First-principles data

With DFT-r2SCAN, we obtain for triclinic TiSnSiO6 (space group P1, #1) (remark: doubtful: the cell and its end members may not have kept one structure) an enthalpy of mixing ΔH_mix from the C2 end members TiSi2O6 and TiSn2O6 of 78.28 meV per atom.